Calculated properties

## Cu(P(CH3)3)* → Cu* + P(CH3)3* on θ-CuAl2(001) (Al termination)
harmonic transition-state theory on r²SCAN+rVV10//rev-vdW-DF2 results
remark: the same calculation in rev-vdW-DF2 missed its lab check on barriers
base-10 logarithm of the forward reaction rate constant in s⁻¹ at 200 °C: 2.9
base-10 logarithm of the forward reaction rate constant in s⁻¹ at 300 °C: 4.6
base-10 logarithm of the forward reaction rate constant in s⁻¹ at 400 °C: 5.8

## the reaction WO2I* → WOI* + O* on Si-terminated tetragonal WSi2(112)
harmonic transition-state theory on r²SCAN+rVV10//rev-vdW-DF2 results
remark: the same calculation in rev-vdW-DF2 missed its lab check on barriers; the surface itself rearranges; the saddle has no imaginary mode on a rigid slab
log10 of the backward rate constant in site⁻¹ s⁻¹ at 300 °C and unit coverages: 1.6

## non-crystalline AlOF, reaction Al* + 3 F* + 2 SiH4(g) → Al vacancy + AlH2F(g) + 2 SiH3F(g) at a top Al atom (originally bonded to 4 F and 2 O), for a reconstructed variant of the surface, lateral cell area 1.39 nm²
ωB97M-V//r²SCAN+rVV10 results
remark: r2SCAN+rVV10 missed its lab check on which materials etch; one site of one small amorphous model
overall reaction energy per atom removed: 6.45 eV

## (0001)-oriented α-Al2O3 with its surface hydroxylated to 15.3 bridging OH per nm², F atom (bonded to Mo; accepting an H bond from O; one of 5 alike) of intact adsorbed MoF6, coverage 0.73 × 10¹⁴ cm⁻²
HSE06 ΔSCF on r²SCAN+rVV10 geometries results
remark: not checked against measurements; a bond of the surface opens; less sure, as electrons probably drifted into a level that the hole pulls down
F 1s binding energy shift relative to F bonded to Mo in gas-phase MoF6: -4.28 eV

## α-quartz silicon(IV) oxide, Cu(i) defect
G0W0@r²SCAN + r²SCAN relaxation energies results
remark: a lower state may be missing; less sure for a partly filled d or f shell; the host's gap may be too narrow; not converged with the cell's size; not checked against measurements
(+/-) thermodynamic transition level above the valence band edge: 7.40 eV

## HF adsorbed on fluorinated monoclinic HfO2(001), with 7.6 bridging F per nm², coverage 0.95 per nm², reacted: split into F (on Hf) and H (on O), 1 F-H bond opened
rev-vdW-DF2//r²SCAN+rVV10 results
remark: not checked against measurements; one of several forms of this termination; the surface is metastable, as it has a lower form
adsorption energy with surface reaction, referenced to the gas-phase molecule (exothermic negative): -1.43 eV

## Si2H6(ad) + Cl(ad) → SiH3SiH2(ad) + HCl(ad) on PtSi(011) (Si termination, b < a < c)
r²SCAN+rVV10//rev-vdW-DF2 results
remark: not checked against measurements
ΔE_rxn (species adsorbed separately): 0.58 eV

## BHOC(CH3)(CHC(CH3)(O))* → BH* + acac* on Ru(10-11), acac: acetylacetonate
r²SCAN+rVV10//rev-vdW-DF2 results
remark: the same calculation in rev-vdW-DF2 missed its lab check; a lower path, on which other bonds change too, may exist; the barrier may be too low, as DFT didn't follow the whole path
Ea from the adsorbed reactant: 1.05 eV

## the gas-phase dissociative electron attachment e⁻ + MoMeF2 → MoMeF + F⁻
CCSD(T)//ωB97X-D3(BJ) results
remark: not checked against measurements
thermodynamic energy threshold E_thr at 0 K: 2.10 eV

## titanium trialuminide (I4/mmm), vacancy-mediated germanium diffusion, replacing aluminum, paired with a vacancy on the Al sublattice, rich limits from elemental solids or vacancy formation energy falling to zero, secondary compounds ignored
r2SCAN results
remark: this method missed its lab check; an upper bound; diffusion in real samples may be far faster
Ea for diffusion, equilibrium cv, Ti-rich: 2.93 eV
Ea for diffusion, equilibrium cv, Al-rich: 3.51 eV

## rhombohedral yttrium oxide fluoride, C(F) defect, μi = μi(pure element) for every species
rev-vdW-DF2 with HSE06 band edges results
remark: not checked against measurements
formation energy with the Fermi level at midgap: 10.38 eV
stable charge state q at midgap EF: 1 e

## gaseous AlCl(NMe2)2, name: chlorobis(dimethylamido)aluminium
binary-encounter-Bethe (BEB) theory on Hartree-Fock orbitals with an ωB97M-V threshold results
remark: not checked against measurements
rate coefficient for ionization by electron impact (Maxwell–Boltzmann distribution, k_BT_e = 2 eV): 5.7e-16 m³/s
rate coefficient for ionization by electron impact (Maxwell–Boltzmann distribution, k_BT_e = 3 eV): 4.2e-15 m³/s
rate coefficient for ionization by electron impact (Maxwell–Boltzmann distribution, k_BT_e = 5 eV): 2.7e-14 m³/s
rate coefficient for ionization by electron impact (Maxwell–Boltzmann distribution, k_BT_e = 10 eV): 1.4e-13 m³/s

## the gas-phase ligand exchange IrF6 + SiH2Cl2 → IrHF5 + SiHCl2F
ωB97X-D3(BJ) results
molar reaction entropy ΔrS at T = 298 K and p = 1 bar: 36.8 J/(mol K)
ΔZPE of reaction: -1.2 kJ/mol

## clean silicon (001) 2×1 surface under an equibiaxial in-plane strain of +3.0%, reaction GeH4(g) → GeH3* + H* (dissociative adsorption) at the two atoms of one dimer (bare Si and bare Si), in-plane supercell area 2.51 nm²
r²SCAN+rVV10 results
remark: this method missed its lab check on barriers
Ea from the adsorbed state: 0.28 eV
ETS − E(separated reactants): -0.20 eV
reverse barrier: 2.24 eV
overall energy barrier (largest rise from any state to a later one): 0.28 eV

## cleavage of iodine from surface-bound MoI4, with MoI3 and I both staying adsorbed, on Mo3Si(110) terminated by silicon
RPBE//rev-vdW-DF2 results
remark: it probably has a faster way to split
Ea from the adsorbed reactant: 0.33 eV
ETS − E(gas-phase reactant): -1.71 eV

## bare TiN(100) surface, surface Ti atom (bonded to 5 N, and to C of the adsorbate; level with the adsorbate-free surface's top heavy atom) beside the adsorbed product of the step Ru(dmbd)(CO)3 → Ru(dmbd)(CO)2* + CO* (dmbd = 2,3-dimethylbutadiene), coverage 0.86 × 10¹⁴ cm⁻²
r²SCAN on r²SCAN+rVV10 geometries results
remark: the product may have lower forms
ground-state Bader charge of Ti: 1.83 e
Bader charge of Ti with the core hole (hole charge included): 1.46 e